## Ag4CaMgS8Si2 [Amm2]
r2SCAN results
volume: 22.4 Å³ per atom